Calculated properties

| compound | case | theory | remark | result |
|---|---|---|---|---|
| cubic Y<sub>2</sub>O<sub>3</sub> | Sb<sub>Y</sub>, Y site surrounded by 6 O atoms averaging 2.28 Å away, m<sub>tot</sub>(q = -1) = 1 μB, m<sub>tot</sub>(q = -2) = 0 μB | HSE06 | one charge is never the lowest (negative U) | offset ΔQ of the potential energy curve minima for charge states -1 and -2 3.35 amu^½ Å; largest atomic displacement between the -1 and -2 charge states 0.25 Å |
| As vacancy near the heterointerface of In<sub>0.5</sub>Ga<sub>0.5</sub>As grown pseudomorphically on InP(001) | In<sub>0.5</sub>Ga<sub>0.5</sub>As side of interface 1, d = 0.8 Å, NN = 1 Ga + 3 In | TASK | one site in one model; the same calculation in HSE06 missed its lab check | Hubbard U of the defect level, U_eff, with q = +2 as the middle charge state -0.44 eV; Hubbard U of the defect level, U_eff, with q = +1 as the middle charge state 1.25 eV; Hubbard U of the defect level, U_eff, with q = 0 as the middle charge state -0.03 eV |
| (0001) face of β-Si<sub>3</sub>N<sub>4</sub> bearing 6.0 NH<sub>2</sub> and 6.0 NH per 100 Å² | reaction N-H* + SiBr4 → N-SiBr3* + HBr (first ligand exchange), 1.50 nm² supercell | rev-vdW-DF2//r2SCAN+rVV10 | r2SCAN+rVV10 missed its lab check on barriers; includes a rearrangement after desorption | maximum rise in energy from any state to a later one on the full reaction and desorption profile 0.32 eV |
| gaseous Hf(OMe)4(SMe2) | name: (dimethyl sulfide)tetramethoxohafnium | G0W0@ωB97X-D3(BJ)//ωB97X-D3(BJ) | not checked against measurements | IE of occupied level 13, numbered from the top with degenerate levels merged 15.0 eV; IE of occupied level 14, numbered from the top with degenerate levels merged 15.1 eV; IE of occupied level 15, numbered from the top with degenerate levels merged 15.2 eV; IE of occupied level 16, numbered from the top with degenerate levels merged 15.7 eV; IE of occupied level 17, numbered from the top with degenerate levels merged 19.9 eV; IE of occupied level 18, numbered from the top with degenerate levels merged 21.4 eV |